Computed values

Task: estimate the DD-PBE0 on HSE06 geometries result for the Ge$_{\mathrm{N}}$ defect in wurtzite gallium mononitride (charge +1, spin 1, about C3v symmetry, nucleus: Ga with 3 N at 1.90 to 1.92 Å and 1 Ge at 2.35 Å, 2.35 Å from the atom with the most spin, mean of 3 alike).
Answer: e²qQ/h for ⁶⁹Ga 38.7 MHz and net unpaired spin inside the atomic Voronoi polyhedron 0.132 electrons